{"formula": "gaseous Mo(Me-amd)3", "case": "Me-amd: N,N'-dimethylacetamidinato", "xc": "PBE0-D3(BJ)", "energy of the doublet relative to the quartet [kJ/mol]": 58.7}